DFT results

tetragonal CdPd₆Au in P4/mmm / DFT (PBEsol) / density of states within about 0.2 eV of the Fermi level: 1.047 states/eV per atom